When trigonal SnGe2Te3 (P3m1, No. 156) is calculated with r2SCAN+rVV10, the free path beyond which half of the heat is carried at 300 K by the Boltzmann equation in r2SCAN is 9.8 nm and the share of the heat-carrying phonons' scattering that is by four-phonon collisions at 300 K by the Boltzmann equation in r2SCAN is 18.0 %.
When CuV3O8 (P-1) is calculated with DFT (r2SCAN), the free path beyond which half of the heat is carried at 300 K by the Boltzmann equation in r2SCAN is 32.5 nm and the share of the heat-carrying phonons' scattering that is by four-phonon collisions at 300 K by the Boltzmann equation in r2SCAN is 6.6 %.
When orthorhombic CsGd2CuS4 (Cmcm, No. 63) is calculated with r2SCAN+rVV10, the free path beyond which half of the heat is carried at 300 K by the Boltzmann equation in r2SCAN is 45.0 nm and the share of the heat-carrying phonons' scattering that is by four-phonon collisions at 300 K by the Boltzmann equation in r2SCAN is 8.8 %.
We ran r2SCAN+rVV10 on trigonal BaMgHgSb2 (P3m1, No. 156) and found that its free path beyond which half of the heat is carried at 300 K by the Boltzmann equation in r2SCAN is 55.8 nm and its share of the heat-carrying phonons' scattering that is by four-phonon collisions at 300 K by the Boltzmann equation in r2SCAN is 10.8 %.
We ran DFT (r2SCAN) on alpha-Y2Si2O7 (P-1, No. 2) and found that its free path beyond which half of the heat is carried at 300 K by the Boltzmann equation in r2SCAN is 8.5 nm, its share of the heat-carrying phonons' scattering that is by four-phonon collisions at 300 K by the Boltzmann equation in r2SCAN is 9.0 % and its lattice thermal conductivity in its best direction at 300 K by the Boltzmann equation in r2SCAN is 2.40 W/(m K).
We ran r2SCAN+rVV10 on orthorhombic Sn3Ge4Si (Pmn21, No. 31) and found that its free path beyond which half of the heat is carried at 300 K by the Boltzmann equation in r2SCAN is 454.1 nm and its share of the heat-carrying phonons' scattering that is by four-phonon collisions at 300 K by the Boltzmann equation in r2SCAN is 10.0 %.
When CeCmO4 (P21/m) is calculated with DFT (r2SCAN), the free path beyond which half of the heat is carried at 300 K by the Boltzmann equation in r2SCAN is 8.8 nm and the share of the heat-carrying phonons' scattering that is by four-phonon collisions at 300 K by the Boltzmann equation in r2SCAN is 5.2 %.
When monoclinic PbSn3Se4 (P21/m, No. 11) is calculated with r2SCAN+rVV10, the free path beyond which half of the heat is carried at 300 K by the Boltzmann equation in r2SCAN is 9.7 nm, the mean lattice thermal conductivity with one isotope of each element at 300 K by the Boltzmann equation in r2SCAN is 1.28 W/(m K), the share of the heat-carrying phonons' scattering that is by four-phonon collisions at 300 K by the Boltzmann equation in r2SCAN is 13.3 % and the lattice thermal conductivity in its best direction at 300 K by the Boltzmann equation in r2SCAN is 2.11 W/(m K).
When trigonal In2VTe4 (P-3m1, No. 164) is calculated with r2SCAN+rVV10, the free path beyond which half of the heat is carried at 300 K by the Boltzmann equation in r2SCAN is 55.2 nm and the share of the heat-carrying phonons' scattering that is by four-phonon collisions at 300 K by the Boltzmann equation in r2SCAN is 10.0 %.
When monoclinic V5Se2S6 (C2/m, No. 12) is calculated with DFT (r2SCAN), the free path beyond which half of the heat is carried at 300 K by the Boltzmann equation in r2SCAN is 58.7 nm and the share of the heat-carrying phonons' scattering that is by four-phonon collisions at 300 K by the Boltzmann equation in r2SCAN is 3.0 %.
We ran r2SCAN+rVV10 on monoclinic WSi4As2P4 (P21/m, No. 11) and found that its free path beyond which half of the heat is carried at 300 K by the Boltzmann equation in r2SCAN is 168.2 nm and its share of the heat-carrying phonons' scattering that is by four-phonon collisions at 300 K by the Boltzmann equation in r2SCAN is 5.1 %.
When tetragonal Cu2AuVSe4 (P-42c, No. 112) is calculated with DFT (r2SCAN), the free path beyond which half of the heat is carried at 300 K by the Boltzmann equation in r2SCAN is 111.3 nm, the mean lattice thermal conductivity with one isotope of each element at 300 K by the Boltzmann equation in r2SCAN is 1.94 W/(m K) and the share of the heat-carrying phonons' scattering that is by four-phonon collisions at 300 K by the Boltzmann equation in r2SCAN is 18.6 %.
When hexagonal NbRhGe (P-62m, No. 189) is calculated with r2SCAN+rVV10, the free path beyond which half of the heat is carried at 300 K by the Boltzmann equation in r2SCAN is 29.9 nm and the share of the heat-carrying phonons' scattering that is by four-phonon collisions at 300 K by the Boltzmann equation in r2SCAN is 4.4 %.
When trigonal Mg3Zn3Mn2Mo7ON14 (P3m1, No. 156) is calculated with DFT (r2SCAN), the free path beyond which half of the heat is carried at 300 K by the Boltzmann equation in r2SCAN is 18.9 nm, the share of the heat-carrying phonons' scattering that is by four-phonon collisions at 300 K by the Boltzmann equation in r2SCAN is 11.5 % and the rise in the lattice thermal conductivity in r2SCAN at 300 K with one isotope of each element is 18.7 %.
We ran DFT (r2SCAN) on hexagonal BiTa7O19 (P-6c2, No. 188) and found that its free path beyond which half of the heat is carried at 300 K by the Boltzmann equation in r2SCAN is 2.8 nm and its share of the heat-carrying phonons' scattering that is by four-phonon collisions at 300 K by the Boltzmann equation in r2SCAN is 18.4 %.
We ran r2SCAN+rVV10 on tetragonal CdGa2GeAs4 (I-4, No. 82) and found that its free path beyond which half of the heat is carried at 300 K by the Boltzmann equation in r2SCAN is 195.1 nm and its share of the heat-carrying phonons' scattering that is by four-phonon collisions at 300 K by the Boltzmann equation in r2SCAN is 10.7 %.
We ran DFT (r2SCAN) on monoclinic RaTaNbSe4 (Pm, No. 6) and found that its free path beyond which half of the heat is carried at 300 K by the Boltzmann equation in r2SCAN is 22.8 nm and its share of the heat-carrying phonons' scattering that is by four-phonon collisions at 300 K by the Boltzmann equation in r2SCAN is 5.0 %.
When orthorhombic Rb2CuPd2S4 (Fmmm, No. 69) is calculated with r2SCAN+rVV10, the free path beyond which half of the heat is carried at 300 K by the Boltzmann equation in r2SCAN is 7.3 nm and the share of the heat-carrying phonons' scattering that is by four-phonon collisions at 300 K by the Boltzmann equation in r2SCAN is 17.0 %.
We ran DFT (r2SCAN) on tetragonal GdYH2O2 (P4/nmm, No. 129) and found that its free path beyond which half of the heat is carried at 300 K by the Boltzmann equation in r2SCAN is 128.2 nm and its share of the heat-carrying phonons' scattering that is by four-phonon collisions at 300 K by the Boltzmann equation in r2SCAN is 3.2 %.
We ran DFT (r2SCAN) on rhombohedral Y3RuO6 (R-3, No. 148) and found that its free path beyond which half of the heat is carried at 300 K by the Boltzmann equation in r2SCAN is 71.8 nm and its share of the heat-carrying phonons' scattering that is by four-phonon collisions at 300 K by the Boltzmann equation in r2SCAN is 3.2 %.
When AlSi4C4N (Pmn21) is calculated with r2SCAN+rVV10, the free path beyond which half of the heat is carried at 300 K by the Boltzmann equation in r2SCAN is 386.5 nm, the mean lattice thermal conductivity with one isotope of each element at 300 K by the Boltzmann equation in r2SCAN is 313.16 W/(m K) and the share of the heat-carrying phonons' scattering that is by four-phonon collisions at 300 K by the Boltzmann equation in r2SCAN is 1.5 %.
We ran DFT (r2SCAN) on trigonal Sr2CaTi3Pd6Sb6 (P3m1, No. 156) and found that its free path beyond which half of the heat is carried at 300 K by the Boltzmann equation in r2SCAN is 35.0 nm and its share of the heat-carrying phonons' scattering that is by four-phonon collisions at 300 K by the Boltzmann equation in r2SCAN is 6.0 %.
We ran r2SCAN+rVV10 on Pt2SiS6 (R-3) and found that its free path beyond which half of the heat is carried at 300 K by the Boltzmann equation in r2SCAN is 155.0 nm, its mean lattice thermal conductivity with one isotope of each element at 300 K by the Boltzmann equation in r2SCAN is 41.10 W/(m K) and its share of the heat-carrying phonons' scattering that is by four-phonon collisions at 300 K by the Boltzmann equation in r2SCAN is 2.7 %.